Calculations on the reaction ZrCpCl2* + Al(CH3)2Cl2* → Zr(CH3)CpCl2* + Al(CH3)Cl2* on Al-terminated D023-ZrAl3(110) with harmonic transition-state theory on rev-vdW-DF2 (remark: this method missed its lab check on barriers) yield a log10 of the forward rate constant in s⁻¹ (200 °C, per site at unit coverages) of -5.7, a log10 of the forward rate constant in s⁻¹ (300 °C, per site at unit coverages) of -2.6, a log10 of the forward rate constant in s⁻¹ (400 °C, per site at unit coverages) of -0.4 and a log10 of the backward rate constant in s⁻¹ (300 °C, per site at unit coverages) of -1.1.
Calculations on Si3H8* → SiH3SiH2SiH2* + H* on F-precovered, Si-terminated tetragonal MoSi2(112) (14.5 F/nm²) (1.24 nm² of surface per periodic cell) with harmonic transition-state theory on r2SCAN+rVV10//rev-vdW-DF2 (remark: the same calculation in rev-vdW-DF2 missed its lab check on clean surfaces' barriers; the surface itself rearranges; the layer rearranges into a lower form than its reference; the layer has a lower arrangement that the search missed; the barrier may be far too high, as the path may not begin at the reactant's lowest pose; counts from the reactant's rearranged layer; the top may be too high, as its layer is in a higher form than the reactant's; may include a further rebuilding of the surface) yield a log10 of the forward rate constant in s⁻¹ (200 °C) of -5.3, a log10 of the forward rate constant in s⁻¹ (300 °C) of -2.4 and a log10 of the forward rate constant in s⁻¹ (400 °C) of -0.3.
Calculations on the reaction Si3H8* → SiH3SiHSiH3* + H* on Si-terminated C54-TiSi2(111) precovered with 3.9 (Cp) per nm² (1.82 nm² of surface per periodic cell) with harmonic transition-state theory on rev-vdW-DF2 (remark: this method missed its lab check on clean surfaces' barriers; it may split as it lands; the layer has a lower arrangement that the search missed; the surface itself rearranges; the layer rearranges into a higher form than its reference, and a lower one may exist; the barrier may be too low, as DFT didn't follow the whole path) yield a log10 of the forward rate constant in s⁻¹ (200 °C) of -10.3, a log10 of the forward rate constant in s⁻¹ (300 °C) of -6.5 and a log10 of the forward rate constant in s⁻¹ (400 °C) of -3.9.
Calculations on detachment of the CCHCHCHCH ring from Ir(cyclo[CCHCHCHCH])(CH2CHCHCH2)* on Ir(100), with the ring and Ir(CH2CHCHCH2) both remaining adsorbed with harmonic transition-state theory on optB88-vdW//rev-vdW-DF2 (remark: the same calculation in rev-vdW-DF2 missed its lab check on barriers; an adsorbate's ring lies on the surface, and has nearly left its metal) yield a log10 of the forward rate constant in s⁻¹ (200 °C) of 5.4, a log10 of the forward rate constant in s⁻¹ (300 °C) of 6.7 and a log10 of the forward rate constant in s⁻¹ (400 °C) of 7.6.
Calculations on the reaction AlH(Cp)* → Al(Cp)* + H* on Al/Ir-terminated IrAl(110) with harmonic transition-state theory on rev-vdW-DF2 (remark: this method missed its lab check on barriers; an adsorbate's ring lies on the surface, and has nearly left its metal; DFT didn't follow the whole path) yield a log10 of the forward rate constant in s⁻¹ (200 °C) of 6.4, a log10 of the forward rate constant in s⁻¹ (300 °C) of 7.6 and a log10 of the forward rate constant in s⁻¹ (400 °C) of 8.4.
Calculations on the N2H4* → 2 NH2* step on the Ru(10-15) surface at an EtCp precoverage of 1.8 per nm² (1.69 nm² of surface per periodic cell) with harmonic transition-state theory on rev-vdW-DF2 (remark: this method missed its lab check on clean surfaces' barriers) yield a log10 of the forward rate constant in s⁻¹ (200 °C) of 11.7, a log10 of the forward rate constant in s⁻¹ (300 °C) of 12.0, a log10 of the forward rate constant in s⁻¹ (400 °C) of 12.2 and a log10 of the backward rate constant in s⁻¹ (300 °C, per site at unit coverages) of -12.2.
Calculations on the reaction CoCl2* → CoCl* + Cl* on Al/Co-terminated CoAl(110) precovered with 14.3 Al per nm² (0.91 nm² cell) with harmonic transition-state theory on optB88-vdW//rev-vdW-DF2 (remark: the same calculation in rev-vdW-DF2 missed its lab check on clean surfaces' barriers; an adsorbed state may be short-lived; it may split as it lands) yield a log10 of the forward rate constant in s⁻¹ (200 °C) of 10.4, a log10 of the forward rate constant in s⁻¹ (300 °C) of 10.8 and a log10 of the forward rate constant in s⁻¹ (400 °C) of 11.0.
Calculations on the dissociation of adsorbed CH3 into adsorbed CH2 and H on Mo(321) with 7.2 preadsorbed CH3 per nm² (1.11 nm² of surface per periodic cell) with harmonic transition-state theory on rev-vdW-DF2 (remark: this method missed its lab check on clean surfaces' barriers; the search may have missed a lower arrangement of the layer) yield a log10 of the forward rate constant in s⁻¹ (200 °C) of 9.9, a log10 of the forward rate constant in s⁻¹ (300 °C) of 10.5, a log10 of the forward rate constant in s⁻¹ (400 °C) of 10.9 and a log10 of the backward rate constant in s⁻¹ (300 °C, per site at unit coverages) of 4.8.
With harmonic transition-state theory on RPBE//rev-vdW-DF2, we obtain for the SiH3CH3* → SiH2CH3* + H* reaction on CO-precovered (6.2 CO/nm²) RuSi(110) of CsCl type with Ru/Si termination (0.97 nm² of surface per periodic cell) (remark: it may split as it lands) a log10 of the forward rate constant in s⁻¹ (200 °C) of 6.2, a log10 of the forward rate constant in s⁻¹ (300 °C) of 7.4 and a log10 of the forward rate constant in s⁻¹ (400 °C) of 8.3.
With harmonic transition-state theory on RPBE//rev-vdW-DF2, we obtain for the decomposition of surface-bound Al(C2H5)2 to surface-bound Al(C2H5) and C2H5 on aluminum-terminated Ni2Al3(10-11) (remark: the saddle has no imaginary mode on a rigid slab) a log10 of the forward rate constant in s⁻¹ (200 °C) of 12.4, a log10 of the forward rate constant in s⁻¹ (300 °C) of 12.4, a log10 of the forward rate constant in s⁻¹ (400 °C) of 12.4 and a log10 of the backward rate constant in s⁻¹ (300 °C, per site at unit coverages) of 5.1.
With harmonic transition-state theory on RPBE//rev-vdW-DF2, we obtain for HCN* → CH* + N* on Cl-precovered, Si-terminated NbSi2(10-12) (3.9 Cl/nm²) (1.53 nm² of surface per periodic cell) (remark: the barrier may be far too high, as the path may not begin at the reactant's lowest pose) a log10 of the forward rate constant in s⁻¹ (200 °C) of 2.0, a log10 of the forward rate constant in s⁻¹ (300 °C) of 4.0, a log10 of the forward rate constant in s⁻¹ (400 °C) of 5.4 and a log10 of the backward rate constant in s⁻¹ (300 °C, per site at unit coverages) of -4.1.
Calculations on Co(CH2CHCH2)(CO)3* → Co(CH2CHCH)(CO)3* + H* on Co/Si-terminated CoSi(100) with 2.6 preadsorbed N(CH3)2 per nm² (1.56 nm² of surface per periodic cell) with harmonic transition-state theory on rev-vdW-DF2 (remark: this method missed its lab check on clean surfaces' barriers; an adsorbed state may be short-lived; may be too fast, as any rise to the separated fragments isn't counted) yield a log10 of the forward rate constant in s⁻¹ (200 °C) of 11.0, a log10 of the forward rate constant in s⁻¹ (300 °C) of 11.4 and a log10 of the forward rate constant in s⁻¹ (400 °C) of 11.7.
Calculations on the decomposition of surface-bound OOH to surface-bound OH and oxygen adatom on Pt(111) with harmonic transition-state theory on r2SCAN+rVV10//rev-vdW-DF2 (remark: the same calculation in rev-vdW-DF2 missed its lab check on barriers; no saddle was found on the path) yield a log10 of the forward rate constant in s⁻¹ (200 °C) of 13.0, a log10 of the forward rate constant in s⁻¹ (300 °C) of 13.1, a log10 of the forward rate constant in s⁻¹ (400 °C) of 13.1 and a log10 of the backward rate constant in s⁻¹ (300 °C, per site at unit coverages) of -4.8.
With harmonic transition-state theory on r2SCAN+rVV10//rev-vdW-DF2, we obtain for the reaction Al(C2H5)3* → Al(C2H5)2* + C2H5* on Al/Ni-terminated NiAl(110) precovered with 2.4 acac per nm² (1.64 nm² cell, acac: acetylacetonate) (remark: the same calculation in rev-vdW-DF2 missed its lab check on clean surfaces' barriers; may be too fast, as any rise to the separated fragments isn't counted) a log10 of the forward rate constant in s⁻¹ (200 °C) of -0.8, a log10 of the forward rate constant in s⁻¹ (300 °C) of 1.4, a log10 of the forward rate constant in s⁻¹ (400 °C) of 2.9 and a log10 of the reaction probability per collision from the gas (300 °C, if the layer doesn't block it) of -8.4.
With harmonic transition-state theory on rev-vdW-DF2, we obtain for the surface step Al(C2H5)3(ads) → Al(C2H5)2(ads) + C2H5(ads) on Al/Rh-terminated RhAl(110) with a preadsorbed Cl coverage of 5.9 nm⁻² (1.01 nm² of surface per periodic cell) (remark: this method missed its lab check on clean surfaces' barriers; the layer rearranges into a higher form than its reference, and a lower one may exist; it may split as it lands; the saddle has no imaginary mode on a rigid slab; may be too fast, as any rise to the separated fragments isn't counted) a log10 of the forward rate constant in s⁻¹ (200 °C) of 8.5, a log10 of the forward rate constant in s⁻¹ (300 °C) of 9.2 and a log10 of the forward rate constant in s⁻¹ (400 °C) of 9.7.
With harmonic transition-state theory on r2SCAN+rVV10//rev-vdW-DF2, we obtain for the reaction Ni(acac)2* → Ni(CH3C(O)CHC(CH2)O)(acac)* + H* on Ni/Si-terminated NiSi(111) precovered with 2.6 H per nm² (1.54 nm² cell, acac: acetylacetonate) (remark: the same calculation in rev-vdW-DF2 missed its lab check on clean surfaces' barriers; may be too fast, as any rise to the separated fragments isn't counted) a log10 of the forward rate constant in s⁻¹ (200 °C) of -0.1, a log10 of the forward rate constant in s⁻¹ (300 °C) of 2.0, a log10 of the forward rate constant in s⁻¹ (400 °C) of 3.4 and a log10 of the reaction probability per collision from the gas (300 °C, if the layer doesn't block it) of 0.0.
Calculations on SiH3Cl(ads) → SiH2Cl(ads) + H(ads) on Si-terminated PtSi(011), axes b < a < c, at an Si precoverage of 15.8 nm⁻² (1.58 nm² of surface per periodic cell) with harmonic transition-state theory on rev-vdW-DF2 (remark: this method missed its lab check on clean surfaces' barriers; the search may have missed a lower arrangement of the layer) yield a log10 of the forward rate constant in s⁻¹ (200 °C) of 6.0, a log10 of the forward rate constant in s⁻¹ (300 °C) of 6.9, a log10 of the forward rate constant in s⁻¹ (400 °C) of 7.6 and a log10 of the reaction probability per collision from the gas (300 °C) of -5.1.
With harmonic transition-state theory on r2SCAN+rVV10//rev-vdW-DF2, we obtain for the reaction Sc(N(CH3)2)3* → Sc(CH3NCH2)(N(CH3)2)2* + H* on Al/Sc-terminated Al3Sc(111) precovered with 3.4 N(CH3)2 per nm² (2.03 nm² cell) (remark: the same calculation in rev-vdW-DF2 missed its lab check on clean surfaces' barriers; the layer rearranges into a higher form than its reference, and a lower one may exist; an adsorbed state may be short-lived; the surface itself rearranges; may be too fast, as any rise to the separated fragments isn't counted) a log10 of the forward rate constant in s⁻¹ (200 °C) of 4.6, a log10 of the forward rate constant in s⁻¹ (300 °C) of 6.0 and a log10 of the forward rate constant in s⁻¹ (400 °C) of 6.9.
With harmonic transition-state theory on optB88-vdW//rev-vdW-DF2, we obtain for decomposition of Rh(Me-amd)(CO)2* to Rh(CO)2* + Me-amd* on the (111) face of Rh (Me-amd: N,N'-dimethylacetamidinate) (remark: the same calculation in rev-vdW-DF2 missed its lab check on barriers; a ligand is bound by another atom than usual) a log10 of the forward rate constant in s⁻¹ (200 °C) of 9.8, a log10 of the forward rate constant in s⁻¹ (300 °C) of 10.2, a log10 of the forward rate constant in s⁻¹ (400 °C) of 10.6 and a log10 of the backward rate constant in s⁻¹ (300 °C, per site at unit coverages) of 9.3.
With harmonic transition-state theory on r2SCAN+rVV10//rev-vdW-DF2, we obtain for the reaction Rh(CH2CHCH2)(CO)2* → Rh(CH2CHCH2)(CO)* + CO* on Si-terminated MnP-type RhSi(011) (axes b < a < c) precovered with 20.2 Rh per nm² (1.58 nm² cell) (remark: the same calculation in rev-vdW-DF2 missed its lab check on clean surfaces' barriers; an adsorbed state may be short-lived; it may split as it lands; the surface itself rearranges; may be too fast, as any rise to the separated fragments isn't counted) a log10 of the forward rate constant in s⁻¹ (200 °C) of 11.4, a log10 of the forward rate constant in s⁻¹ (300 °C) of 11.9 and a log10 of the forward rate constant in s⁻¹ (400 °C) of 12.2.
Calculations on the reaction Mo(NH2)(PF3)4* → Mo(NH)(PF3)4* + H* on Mo/N-terminated β-Mo2N(001) with harmonic transition-state theory on r2SCAN+rVV10//rev-vdW-DF2 (remark: the same calculation in rev-vdW-DF2 missed its lab check on barriers) yield a log10 of the forward rate constant in s⁻¹ (200 °C) of 2.6, a log10 of the forward rate constant in s⁻¹ (300 °C) of 4.5 and a log10 of the forward rate constant in s⁻¹ (400 °C) of 5.8.
With harmonic transition-state theory on rev-vdW-DF2, we obtain for the surface reaction Al(CH3CH(CH2)CH3)(C5H4C2H5)(ad) → Al(CH3CH(CH2)CH3)(ad) + C5H4C2H5(ad) on Al/Ru-terminated RuAl (110) (remark: this method missed its lab check on barriers; an adsorbate's ring lies on the surface, and has nearly left its metal) a log10 of the forward rate constant in s⁻¹ (200 °C) of 11.4, a log10 of the forward rate constant in s⁻¹ (300 °C) of 11.7 and a log10 of the forward rate constant in s⁻¹ (400 °C) of 11.9.
Calculations on WOCl4* → WCl4* + O* on H-precovered, Si-terminated tetragonal WSi2(112) (7.2 H/nm²) (1.24 nm² of surface per periodic cell) with harmonic transition-state theory on r2SCAN+rVV10//rev-vdW-DF2 (remark: the same calculation in rev-vdW-DF2 missed its lab check on clean surfaces' barriers; the layer rearranges into a higher form than its reference, and a lower one may exist; DFT didn't follow the whole path; may be too fast, as any rise to the separated fragments isn't counted) yield a log10 of the forward rate constant in s⁻¹ (200 °C) of -0.6, a log10 of the forward rate constant in s⁻¹ (300 °C) of 1.8 and a log10 of the forward rate constant in s⁻¹ (400 °C) of 3.5.
Calculations on the elementary step Zn(C2H5)2* + * → Zn(C2H5)* + C2H5* on W(110) with harmonic transition-state theory on rev-vdW-DF2 (remark: this method missed its lab check on barriers; it probably has a faster way to split) yield a log10 of the forward rate constant in s⁻¹ (200 °C) of 12.4, a log10 of the forward rate constant in s⁻¹ (300 °C) of 12.4, a log10 of the forward rate constant in s⁻¹ (400 °C) of 12.5, a log10 of the backward rate constant in s⁻¹ (300 °C, per site at unit coverages) of 4.9 and a log10 of the reaction probability per collision from the gas (300 °C) of 0.0.